According to OFR2, RhNiSi4 (R-3m) (remark: doubtful: it includes the strain energy of another functional's geometry) has a formation energy from the elements of -0.42 eV per atom.